Computed values

* Ru4Ti3Zr [Pmmm]: DFT (r2SCAN) (remark: metallic, and in good metals electrons carry most of the heat) electronic thermal conductivity LσT at 300 K (Wiedemann–Franz) 120 W/m·K, K/μ 2.02, P-wave velocity VP 6.41 km/s, vt 3.50 km/s, mean sound speed 3.91 km/s, ΘD 470 K, glass limit of κ_lat 1.2 W/m·K
* Ru2Ba2As2N [C2/m]: DFT (r2SCAN) (remark: metallic, and in good metals electrons carry most of the heat) electronic thermal conductivity LσT at 300 K (Wiedemann–Franz) 8.9 W/m·K, K/μ 1.93, P-wave velocity VP 4.24 km/s, vt 2.35 km/s, mean sound speed 2.62 km/s, ΘD 279 K, glass limit of κ_lat 0.64 W/m·K
* Ni6Zn5Al [P2/m]: DFT (r2SCAN) (remark: metallic, and in good metals electrons carry most of the heat) electronic thermal conductivity at 300 K from the Wiedemann–Franz law (PBEsol) 170 W/m·K, K/μ 2.29, P-wave velocity VP 5.67 km/s, vt 2.98 km/s, mean sound speed 3.33 km/s, ΘD 438 K, glass limit of κ_lat 1.3 W/m·K
* Ru2WTi3 [P4/mmm]: DFT (r2SCAN) (remark: metallic, and in good metals electrons carry most of the heat) electronic thermal conductivity LσT at 300 K (Wiedemann–Franz) 65 W/m·K, K/μ 2.25, P-wave velocity VP 5.97 km/s, vt 3.15 km/s, mean sound speed 3.53 km/s, ΘD 427 K, glass limit of κ_lat 1.1 W/m·K